oxygen vacancy with incorporated sulfur near the interface between amorphous Al2O3 and the amorphous InGaZnO4 beneath it, z = 0.6 Å into amorphous Al2O3, with z = 0 at interface 1 by HSE06 (remark: one site in one model; a metastable level; the passivant doesn't stay bonded at the defect; includes a wider rearrangement of the stack; an unsure charge correction; its depth differs with its charge; this method missed its lab check) -> thermodynamic transition level ε(+6/+5) relative to the valence band maximum of amorphous InGaZnO4 1.96 eV
Mg on Ga's site with added H near the interface of amorphous SiO2 on amorphous InGaZnO4, 2.7 Å into the amorphous InGaZnO4 from interface 1 by r2SCAN (remark: one site in one model; one charge is only metastable; the glass itself may hold the carrier; involves a charge at which the stack's own anions bond to each other; the same calculation in HSE06 missed its lab check) -> thermodynamic transition level ε(+2/0) relative to the valence band maximum of amorphous InGaZnO4 -0.12 eV
C_O + H near the interface of amorphous HfO2 on amorphous InGaZnO4, z = 3.1 Å into amorphous InGaZnO4, with z = 0 at interface 1 by r2SCAN (remark: one site in one model; one charge is only metastable; the glass itself may hold the carrier; the passivant doesn't stay bonded at the defect; includes a wider rearrangement of the stack; an unsure charge correction; its depth differs with its charge; the same calculation in HSE06 missed its lab check) -> thermodynamic transition level ε(+7/+3) relative to the valence band maximum of amorphous InGaZnO4 2.24 eV, thermodynamic transition level ε(+5/+4) relative to the valence band maximum of amorphous InGaZnO4 2.41 eV